Simulation summary

At the r2SCAN+rVV10 level, Ca2Cl2CuO2 (#139) shows a density ρ of 3.72 g/cc, an E_hull (compound itself excluded from the hull) of -3 meV per atom and a cohesive energy per atom of 4.82 eV atom⁻¹.
According to r2SCAN+rVV10, LiYSiSe4 (Ama2) has a density ρ of 4.51 g/cc, an E_hull (compound itself excluded from the hull) of 24 meV per atom and a cohesive energy per atom of 4.40 eV atom⁻¹.
At the DFT (r2SCAN) level, Mg(ClO4)2 (P-3) shows a density ρ of 2.50 g/cc, an E_hull (compound itself excluded from the hull) of 81 meV per atom and a cohesive energy per atom of 2.99 eV atom⁻¹. Measurements on Mg(ClO4)2 (P21/c) find a density of 2.6 g/cm³ (298 K).
At the DFT (PBE) level, Sc2Sb (P4/nmm) shows a density ρ of 5.01 g/cc, an E_hull (compound itself excluded from the hull) of -20 meV per atom, a cohesive energy per atom of 4.43 eV atom⁻¹ and a total DOS at the Fermi energy of 0.76 per eV per atom.